| Formula | Symmetry | Case | Method | Result |
|---|---|---|---|---|
| LaFe₂Si | R-3m | - | HISS | electronic density of states near the Fermi level (within about 0.2 eV) 0.506 states/eV per atom; spin polarisation in the vicinity of the Fermi level -27.64 %; largest atomic spin magnetic moment 2.890 μ_B |
| Hf2WGa3 | R-3m | - | r2SCAN+SOC | electronic density of states near the Fermi level (within about 0.2 eV) 0.464 states/eV per atom |
| CuAu₂NiIn | P3m1 | lattice fixed to that of CuAu₂AgIn | GGA-PBEsol | electronic density of states near the Fermi level (within about 0.2 eV) 0.615 states/eV per atom |
| LaMo₂Ga₂C | P4/mmm | lattice fixed to that of LaMo₂Si₂C | vdW-DF3-opt2 | electronic density of states near the Fermi level (within about 0.2 eV) 0.556 states/eV per atom |